Crystal	Functional	Energy relative to the starting structure [eV]
MoS2 monolayer with 2 S removed and 1 C added (configuration 015127)	r²SCAN	-1.17
Si: silicon with 2 O and 1 H added, in charge state −1, structure 735f29	r²SCAN	-0.59
HfO2: monoclinic HfO2 with 1 O and 3 H added, in charge state −1, structure e0487e	PBEsol	-2.33
Al2O3: the α-Al2O3(0001) surface with 1 O and 3 H added, structure 43e8f7	r²SCAN	-2.86